Calculated properties

Formula	Space group	Case	Theory	Remark	Result	expt.
unsupported 5-cation-layer slab model of the (111) surface of cubic fluorite CeO₂ (Fm-3m)	-	with 3 NH3 taken up on each face per 51 Å² cell	r²SCAN+rVV10	not checked against measurements	surface energy (mean of both faces, relative to the crystal and free NH3 at 0 K) 0.46 J m⁻²; energy with respect to fluorite-type bulk (Fm-3m) and isolated NH₃ molecules at 0 K 147.0 meV per cation; reaction energy per NH₃ taken up by the bare film (negative if exothermic) -0.630 eV	-
unsupported (001) nanosheet comprising 6 cationic layers of t-Hf₀.₅Zr₀.₅O₂ (P42/nmc)	-	indexed on a 3.6 × 3.6 × 5.2 Å cell, Hf and Zr in alternate planes, with 2 × (O replaced by 2 F) on each face per 26 Å² cell	HSE06 on r²SCAN+rVV10 geometries	not checked against measurements; it may have no barrier to the lower form; only metastable	surface energy (mean of both faces, relative to the crystal and free HF and H2O at 0 K) -0.84 J m⁻²; excess energy over the bulk monoclinic (P21/c) polymorph and free HF and H₂O molecules at 0 K -99.1 meV per cation	-
hexagonal Co	P6₃/mmc	(404̄1) face, unreconstructed, terrace ending in a close pair of planes, vicinal to (10-10), second lowest-energy edge termination in PBEsol, whose least coordinated atom is Co with 6 neighbours	r²SCAN+rVV10 on rescaled PBEsol geometries	not checked against measurements	surface energy 2.91 J m⁻²	Co (Fm-3m): mean surface energy = 1.95 J/m² (solid at melting point)
vacuum-separated HfO₂ (100) slab containing 2 cation planes and constructed from the antipolar orthorhombic structure (space group Pbca)	-	indexed on a 10.0 × 5.2 × 5.0 Å cell, bare	r²SCAN on r²SCAN+rVV10 geometries	not checked against measurements; it may have no barrier to the lower form; only metastable	surface energy (mean of both faces) 1.95 J m⁻²; E − E(bulk monoclinic P21/c) 1643.7 meV per cation; abs(E_vac(top face) − E_vac(bottom face)) 0.00 eV	-
isolated slab of 8 cation layers cleaved from bulk α-Al₂O₃ (corundum, R3̄c) along the (011̄2) plane	-	indexed on a 4.8 × 4.8 × 13.0 Å cell, with 1 × (O replaced by 2 Cl) on each face per 24 Å² cell	one-shot HSE06 on r²SCAN+rVV10 orbitals and geometries	not checked against measurements	surface energy (mean of both faces, relative to the crystal and free HCl and H2O at 0 K) 1.30 J m⁻²; ΔE vs. bulk α (corundum, R3̄c) and free HCl, H₂O, 0 K 246.9 meV per cation; ΔE per O → 2 Cl exchange vs. the bare slab (HCl in, H₂O out, negative if favorable) -0.758 eV; ionisation energy change ΔIE from the bare film (bulk band-edge reference, two-face average) 1.82 eV	-
WSi₂	-	(5 4 3̄) facet, C11b structure, unreconstructed, vicinal to (110)	DFT (PBEsol)	not checked against measurements	surface energy 2.71 J m⁻²	-
a free-standing (001) film of 6 cation layers cut from tetragonal (P42/nmc) ZrO2	-	indexed on a 3.6 × 3.6 × 5.2 Å cell, bare	r²SCAN on r²SCAN+rVV10 geometries	not checked against measurements; it may have no barrier to the lower form; only metastable	surface energy (mean of both faces) 1.39 J m⁻²; E − E(bulk monoclinic P21/c) 452.0 meV per cation; abs(E_vac(top face) − E_vac(bottom face)) 0.00 eV	-